1. tetragonal Pt2CoIn [P4/mmm]: MS1 density of states within about 0.2 eV of the Fermi level 0.428 states/eV per atom, mean Fermi velocity 4.206 10⁵ m/s, spin polarisation near the Fermi level -46.15 %, largest spin moment on one atom 1.914 μB
2. hexagonal CaYPd4Ga2 [P-6m2]: r²SCAN volume 18.9 Å³ per atom
3. hexagonal AuPd [P-6m2]: SCAN+rVV10 volume 15.8 Å³ per atom
4. monoclinic MgZnHg4Se4Te2 [Cm], at 8 GPa: GGA-PBEsol volume 23.3 Å³ per atom
5. monoclinic Au2AgIn [C2/m]: vdW-DF-C09 (remark: doubtful: it includes the strain energy of another functional's geometry) formation energy -0.12 eV per atom
6. orthorhombic YMoN3 [Cmcm]: GGA-PBEsol (remark: doubtful) mean electronic relative permittivity 9.791, long-wavelength refractive index (mean over directions) 3.129
7. rhombohedral RbLuTe2 [R-3m]: GGA-PBEsol calculated band gap 1.17 eV
8. monoclinic Sr2SnPbSi [Pm], on the lattice of Sr2SnSiGe: HSE calculated band gap 0.00 eV
9. monoclinic PbSn4O9 [C2]: DFT-LDA hole mass (harmonic mean over directions) 2.206 m_e
10. tetragonal CaTiPt2Ge [I-4m2]: revTPSS density of states within about 0.2 eV of the Fermi level 0.718 states/eV per atom
11. orthorhombic Mg2La3In [Cmmm]: HSE (remark: doubtful: it includes the strain energy of another functional's geometry) formation energy -0.34 eV per atom
12. TaTiMoS6 [P3m1]: r2SCAN+D3(BJ) density of states within about 0.2 eV of the Fermi level 0.400 states/eV per atom
13. rhombohedral CaYIrRh3 [R3m], +1.2% shear strain between [0001] and [1-100]: GGA-PBEsol lowest optical phonon at the zone centre (negative if imaginary) 84.70 cm⁻¹
14. tetragonal NiSn4 [I4/mmm], -2.4% biaxial strain in the (001) plane: r²SCAN (remark: without LO-TO splitting) highest zone-center phonon frequency 186 cm⁻¹
15. tetragonal In2Ga5As7 [I-4m2]: GGA-PBEsol formation energy -0.26 eV per atom
16. hexagonal Ta4ZnAlN2 [P-6m2]: GGA-PBEsol density of states within about 0.2 eV of the Fermi level 0.490 states/eV per atom, shear modulus (Hill average) 91.69 GPa, Young's modulus (Hill average) 241.8 GPa, elastic constant C11 316.6 GPa, elastic constant C12 176.8 GPa, elastic constant C13 170.3 GPa